DFT results

TiMo₃S₄Se₂Te₂ in Cm by r2SCAN+D3(BJ) => density 5.875 g/cm³, mean distance to the nearest neighbour 2.470 Å, lattice constant a 11.58 Å, lattice constant b 6.694 Å, lattice constant c 7.374 Å, β of the conventional cell 119.8 °
Rb₂Cd₂OSeS in P1̄ by HSE => density 4.622 g/cm³, mean distance to the nearest neighbour 2.509 Å, lattice constant a 6.931 Å, lattice constant b 7.460 Å, lattice constant c 8.498 Å, mean distance from Se to its 3 nearest neighbours 2.720 Å